| Formula | Space group | Method | Calculated onset above band gap [eV] | Onset of direct absorption at 10 per μm [eV] | Direct absorption at 589 nm [per μm] | Efficiency of an ideal solar cell 0.5 μm thick by direct absorption [%] |
|---|---|---|---|---|---|---|
| CaBiCuSe3 | P21/m | r²SCAN shifted to the HSE06 gap + SOC | 0.39 | 2.03 | 13 | 23.5 |
| Mg2ZnN2 | C2/m | r²SCAN shifted to the HSE06 gap | 0.06 | 3.33 | 2.3 | 25.0 |
| V2Mo2O11 | R-3m | r²SCAN+rVV10 shifted to the HSE06 gap | 0.20 | 2.10 | 11 | 21.0 |
| WS8Cl6 | P-1 | r²SCAN+rVV10 shifted to the HSE06 gap | 0.03 | 1.75 | 18 | 31.7 |